When BaMgSe₂ (barium magnesium selenide) in R3̄m, #166 is calculated with LAK, the mean electron mass is 0.45 electron masses. We ran DFT (PBEsol) on ScGa₃O₆ (scandium gallium oxide) in P3̄m1, #164 (on the lattice of ScIn3O6) and found that its mean electron mass is 0.21 electron masses. When ordered Mg₀.₃₇₅Zn₀.₆₂₅O in Cm, #8 (-1.5% uniaxial strain along [100]) is calculated with mBJ, the mean electron mass is 0.39 electron masses. We ran rev-vdW-DF2 on Ge₄SSe₂Te in Pm, #6 (+4.5% uniaxial strain along [001], other dimensions held) and found that its mean electron mass is 0.29 electron masses. When Sr2HfTiO6 in Pmm2 (+1.5% biaxial strain in the (010) plane) is calculated with DFT (PBE), the mean electron mass is 1.75 electron masses. When SnSiO4 in P-6m2 (on the lattice of GeSiO4) is calculated with DFT (r2SCAN), the mean electron mass is 0.64 electron masses. We ran DFT (PBE) on NbLi₂AsO₆ in R3, #146 (remark: doubtful) and found that its mean electron mass is 1.10 electron masses. We ran DFT (PBEsol) on BaSnP2O8 in C2/m (+2.4% uniaxial strain along [001], other dimensions held) and found that its mean electron mass is 0.65 electron masses. When Al₂Ga₂SbPAs₂ in Aem2, #39 is calculated with TPSS, the mean electron mass is 0.15 electron masses. When ZrO₂ (zirconium oxide) in Fm3̄m, #225 (on the lattice of CeO2) is calculated with DFT (PBEsol), the mean electron mass is 0.98 electron masses. We ran DFT (LDA) on NiSb₂F₁₂ in P1̄, #2 (remark: doubtful) and found that its mean electron mass is 3.68 electron masses. We ran PBEsol+D3 on AlBN₂ in P3̄m1, #164 and found that its mean electron mass is 0.84 electron masses. When AlCrO₂Cl₂ in Pmm2, #25 (-1.5% uniaxial strain along [010]) is calculated with SCAN, the mean electron mass is 1.69 electron masses. When GaB₃N₃P in Pmm2, #25 (at 8 GPa) is calculated with GLLB-SC (remark: doubtful), the mean electron mass is 0.57 electron masses. We ran DFT (LDA) on GaScO₃ (gallium scandium oxide) in R3c, #161 (on the lattice of GaAlO3) (remark: doubtful) and found that its mean electron mass is 2.34 electron masses. When TaNb₂VO₁₀ (tantalum niobium vanadium oxide) in P4̄, #81 (-3.6% biaxial strain in the (001) plane) is calculated with DFT (PBEsol) (remark: doubtful), the mean electron mass is 1.26 electron masses. When unstrained ZnS (phase not stated) is measured, the electron mass is 0.28 m_e (300 K). When 10H-ZnS (-1.6% biaxial strain in the (0001) plane) is calculated with DFT (r2SCAN), the mean electron mass is 0.20 electron masses. We ran GLLB-SC on cubic SnSrO₃ (on the lattice of BaSnO3) and found that its mean electron mass is 0.24 electron masses. We ran mBJ on YGaO₃ (yttrium gallium oxide) in C2/m, #12 and found that its mean electron mass is 0.51 electron masses. We ran DFT (r2SCAN) on ordered Mg₀.₅Zn₀.₅O in C2/m, #12 and found that its mean electron mass is 0.30 electron masses. When HfSi2O6 in C222 is calculated with vdW-DF-cx, the mean electron mass is 0.56 electron masses. We ran WC on Pb₂ZrHfO₆ (lead zirconium hafnium oxide) in I4mm, #107 and found that its mean electron mass is 0.32 electron masses. We ran DFT (r2SCAN) on Y2In3AlN6 in Cm and found that its mean electron mass is 0.12 electron masses. We ran DFT (PBE) on LuYO₃ (lutetium yttrium oxide) in P3m1, #156 and found that its mean electron mass is 0.46 electron masses.